Simulation summary

[r2SCAN+rVV10] cristobalite-like GeSe2 (#122), point defect N(Se): number of unpaired electrons per defect of charge 0 = 1, number of unpaired electrons per defect of charge -1 = 0.0
[PBE0-D3(BJ)//ωB97X-D3(BJ)] the gas-phase ion-pair formation e⁻ + SeMe(CF3) → Se(CF3)⁻ + CH3⁺ + e⁻ (remark: not checked against measurements): thermodynamic threshold (T = 0 K) = 9.93 eV
[rev-vdW-DF2] CH3CH(CH3)NCH(O)CHNCH(CH3)CH3(a) → CH3CH(CH3)NCHCHO(a) + CH3CH(CH3)N(a) on the nickel (111) surface (remark: this method missed its lab check): transition-state energy relative to the adsorbed reactant = 0.54 eV
[RPBE//rev-vdW-DF2] *Si2H6 → *SiH3SiH2 + *H on Ir(111) predosed with silicon to 7.8 atoms nm⁻², supercell area of 1.03 nm²: transition-state energy relative to the separately adsorbed products = 1.38 eV, ETS relative to the gas-phase reactant = 0.56 eV
[r2SCAN meta-GGA] non-crystalline In-Zn oxide of metal composition In:Zn = 5:1, In atom (bonded to 6 O; 3.21 Å from the defect) at interstitial H (charge +1; as a hydroxyl; nearest metals In at 2.4 Å, Zn at 2.5 Å, In at 2.6 Å, Zn at 2.9 Å and In at 3.2 Å) (remark: not checked against measurements; a learned potential made the glass; without the cell's charged background, about 0.2 eV higher per unit of positive charge; with the core hole its sign may differ): initial-state chemical shift of the In 1s binding energy from its mean in the defect-free film = 0.29 eV, defect-induced initial-state shift in the In 1s binding energy of the same atom = 0.06 eV
[r2SCAN-D4/SMD//B3LYP-D4] the aqueous cleavage of the Si-Si bond of Si(SiH3)2(OH)-SiH3 (a cluster model of silicon) by HF, 4 further explicit waters, etchant at 1 mol/L, associative path (remark: this method missed its lab check): Gibbs energy of activation at 25 °C taken as the largest increase from the reactants or any preceding minimum = 90.7 kJ mol⁻¹, log10 of the per-bond transition state theory rate in s⁻¹ at 25 °C in 1 M etchant = -3.1
[LAK on r2SCAN geometries] am-Ga2O3, O atom (bonded to 4 Ga; 2.52 Å from the defect) at interstitial H (charge -1; as a hydroxyl; nearest metals Ga at 2.4 Å, Ga at 2.6 Å, Ga at 2.7 Å, Ga at 2.8 Å and Ga at 2.9 Å) (remark: such values missed their lab check; a learned potential made the glass; metals trap two of the electrons, and in HSE06 such forms are almost never as stable as charge +1; includes a lasting rearrangement of the glass): ¹⁷O C_Q = -2.17 MHz
[DFT-LDA] lithium- and scandium-codoped wurtzite ZnO, with 4.17% and 4.17% of cation sites occupied, respectively, σ = 0, single SQS configuration, Zn44Li2Sc2O48 (remark: not checked against measurements): kt^2 = 9.0 %
[r2SCAN on r2SCAN+rVV10 geometries] vacuum-separated Hf0.5Zr0.5O2 (011) slab containing 8 cation layers and constructed from the monoclinic structure (space group P21/c), layered Hf/Zr ordering, 4 adsorbed H2O per face, 38 Å² surface cell (remark: not checked against measurements): energy measured from the monoclinic (P21/c) bulk and a reservoir of free H2O at 0 K = -155.9 meV per cation
[ωB97M-V/SMD//B3LYP-D4 with 12 explicit outer waters and a learned potential's vibrations] aqueous conversion of [ZrF2(OH)3(H2O)]⁻ (octahedral, singlet) to [ZrF2(OH)3(H2O)2]⁻ (pentagonal bipyramidal, singlet), reaction balanced with liquid water (remark: not checked against measurements; unsure by about 10 kJ/mol): ΔG°(25 °C) = 19.0 kJ mol⁻¹
[detailed balance with unit sticking on optB88-vdW//rev-vdW-DF2] cyclo[CH2CH2CH2CH2CHCH] adsorbed on Si-terminated hexagonal MoSi2(10-11) (remark: the same calculation in rev-vdW-DF2 missed its lab check on binding energies): log10 of the desorption rate constant in s⁻¹ at 200 °C = 3.9, log10 of the desorption rate constant in s⁻¹ at 300 °C = 6.3, log10 of the desorption rate constant in s⁻¹ at 400 °C = 8.0
[ωB97X-D3(BJ)] transition state of the gas-phase protolysis Ru(C2H5)Cp(CO)2 + HI → RuCpI(CO)2 + C2H6, singlet pathway: d(Ru–C) of the breaking bond = 2.28 Å, Mayer bond order of the breaking Ru–C bond = 0.65, d(H–I) of the breaking bond = 2.03 Å, Mayer bond order of the breaking H–I bond = 0.55, bond-forming Ru···I distance = 3.71 Å, Mayer bond order (MBO) of the Ru–I bond being formed = 0.08
[transition-state theory on rev-vdW-DF2//r2SCAN+rVV10] amorphous HfO2 with 6.7×10¹⁴ OH/cm², reaction O-H* + Hf(MeCp)2Me(OMe) → O-Hf(MeCp)2Me* + MeOH (Hf(MeCp)2Me(OMe) = methoxo(methyl)bis(methylcyclopentadienyl)hafnium), at a gas pressure of 10 Pa, in a 1.19 nm² simulation cell (remark: not checked against measurements; one patch of a glass that a learned potential made): activation energy from the local Arrhenius slope for gaseous product desorption at 250 °C = 0.47 eV, log10 of the desorption rate constant of the gaseous product in s⁻¹ at 250 °C = 11.2
[harmonic transition-state theory on r2SCAN+rVV10//rev-vdW-DF2] scission of SiCl3I* into SiCl3* and I* on the (100) face of the δ phase of Ni2Si terminated by Ni (axes b < a < c) (remark: the same calculation in rev-vdW-DF2 missed its lab check on barriers): log10 of the rate constant of the forward reaction in s⁻¹ at 200 °C = 7.0, log10 of the rate constant of the forward reaction in s⁻¹ at 300 °C = 8.1, log10 of the rate constant of the forward reaction in s⁻¹ at 400 °C = 8.8, base-10 logarithm of the per-site reverse rate constant in s⁻¹ at 300 °C and unit coverages = -7.3, log10 of the fraction of gas-phase collisions with the surface that lead to reaction at 300 °C = 0.0
[PBEsol on r2SCAN+rVV10 geometries] shorted ZrO2-based FeCAP (Pca21 phase, (111) orientation) with Ir(111) electrodes, single-domain slab with 6 cation planes, fcc iridium strained to fit it, atomically abrupt interfaces, polarization measured from the cubic fluorite structure (remark: the same calculation in HSE06 missed its lab check): Φn (P pointing away from the interface) = 1.60 eV, n-type Schottky barrier with polarisation pointing towards the interface = 1.78 eV, φBp at the interface where P points from the electrode into the film = 2.21 eV, φBp at the interface where P points from the film into the electrode = 2.03 eV
[scalar-relativistic r2SCAN] an isolated pair of neutral Cs and Os atoms, lowest electronic state found, spin-unrestricted: total spin squared ⟨S²⟩ at an interatomic distance of 2.6 Å = 3.79